Computed values

Formula	Space group	Case	Theory	Remark	Result
In4IrLa	Pmma	(001) face, 14.9 Å thick	PET-OMAD-S (machine-learned potential)	-	surface energy 0.77 J/m2
BaCaTiSe4	P21/m	-	DFT-r2SCAN	-	average volume per atom 29.6 Å³/atom
La2Co4Ge3As	P4mm	neutral Ge-on-Co antisite (next to 2 As and 2 Ge), 30-atom cell	PBEsol+DMFT	-	maximum long-time d-shell magnetic moment in the paramagnetic phase 0.482 μ_B; largest instantaneous d-shell magnetic moment 1.467 μ_B
CoNiB2	Amm2	-	MACE-MPA-0 (machine-learned potential)	-	enthalpy of mixing ΔH_mix from the Cmcm end members CoB and NiB 2.067 meV atom⁻¹
Al11Cu6GaIr6	P1	dopant pair: middle	DFT-r2SCAN	doubtful: the cells may differ in a second way, such as a distortion that only some of them made, so their differences needn't come from the stated change	pairwise interaction energy ΔE_int (positive = repulsive) -0.170 eV
BiBr6CsSr	P312	neutral bromine vacancy, 27-atom supercell	r2SCAN+D4	-	net spin magnetic moment per cell 1 μ_B; largest atomic spin magnetic moment 0.422 μ_B
Mg4SeTe3	R3m	arsenic replacing selenium, 1-in-4 replacement	DFT-PBEsol	-	calculated max. energy gap near E_F 1.755 eV; calculated HOMO-LUMO energy gap ΔE_HL 0.000 eV
Hf3S8Te2Zr2	Cm	nanosheet, 2L	HSE06+D3	-	calculated energy band gap 0.58 eV
AlBiO4	Cmmm	neutral Al vacancy, 24-atom cell, from the pure elements	DFT-PBEsol	-	ΔE_f 12.79 eV
SbSc2Te	R-3m	(11-20) face, 6.2 Å thick	DFT-HSE06	-	WF 3.66 eV
GaNiY2	P4/mmm	-	DFT-r2SCAN	-	unit cell dimension a 3.451 Å; c-axis length 7.048 Å; ρ 6.058 g/cc; average nearest-neighbor distance 2.976 Å; mean interatomic distance between gallium and its 14 nearest neighbouring atoms 3.251 Å
Al2CuPd6	Fmmm	-	DFT-HSE06	-	electronic density of states near the Fermi level (within about 0.2 eV) 0.249 states/eV per atom